{"compound": "hexagonal barium osmium nitride Ba₃OsN₃", "space_group": "P6₃/m", "method": "r2SCAN meta-GGA", "distance to the convex hull [meV per atom]": 0.0, "cohesive energy of the solid [eV per atom]": 4.79, "D_calc [g/cm3]": 6.58, "E_form (SOC) [eV per atom]": -0.698}